An O atom (bonded to 1 In, 1 Ga and 1 Zn; 2.23 Å from the defect) at interstitial H (charge +1; as a hydroxyl; nearest metals Zn at 2.4 Å, Ga at 2.5 Å, In at 2.8 Å, In at 2.9 Å and Zn at 2.9 Å) in amorphous InGaZnO4 was studied in r²SCAN (remark: not checked against measurements; a learned potential made the glass; includes a lasting rearrangement of the glass; without the cell's charged background, about 0.2 eV higher per unit of positive charge; with the core hole its sign may differ), where its initial-state O 1s binding energy relative to the average for oxygen in the defect-free film equals -0.19 eV and its initial-state oxygen 1s core-electron binding energy minus that of the same atom without the defect equals 0.26 eV.